* H3PO4-induced splitting of the Si–N bond in a water-solvated silicon nitride cluster (Si(NH2)3-NHSi(OH)3), plus 3 explicit H2O, etchant conc. 1 M, proceeding associatively: LC-ωPBE-D3(BJ)/SMD//B3LYP-D4 (remark: this method missed its lab check; in ωB97M-V/SMD it lies below a neighboring minimum, so is no barrier from that side) Gibbs energy ΔG of transition state 3 (hydrogen transfer step) with respect to infinitely separated reactants at 25 °C -57.4 kJ/mol
* the aqueous cleavage of the Si-N bond of Si(NH2)(OH)2-NHSiH3 (a cluster model of silicon nitride) by HF with H3O⁺, 3 further explicit waters, etchant at 1 mol/L, its parts already together, associative path: PBE0-D3(BJ)/SMD//B3LYP-D4 (remark: this method missed its lab check; no saddle was found, so a constrained structure stands in for it) ΔG(TS3, Si–N cleavage) vs. separated reactants at 25 °C -49.3 kJ/mol
* Si–Si bond scission by HF2⁻ in water for the silicon model cluster Si(OH)2F–SiH3, plus 3 explicit H2O, etchant conc. 1 M, proceeding associatively: LC-ωPBE-D3(BJ)/SMD//B3LYP-D4 (remark: this method missed its lab check; in ωB97M-V/SMD it lies below a neighboring minimum, so is no barrier from that side) Gibbs energy ΔG of transition state 3 (hydrogen transfer step) with respect to infinitely separated reactants at 25 °C 57.2 kJ/mol
* silicon–carbon bond cleavage by HF under aqueous conditions for SiC or SiCO modeled as the cluster Si(OH)3-CH2SiH3, 3 extra explicit H2O, [etchant] = 1 M, dissociative mechanism: ωB97M-V/SMD//B3LYP-D4 (remark: this method missed its lab check; no saddle was found, so a constrained structure stands in for it) relative Gibbs energy of transition state 3 (Si-F formation and 3 H transfers, separated reactants = 0, 25 °C) 144.0 kJ/mol